formula; symmetry; functional; volume [Å³/atom]
ZrNbV3Mo; R3m; r2SCAN; 16.2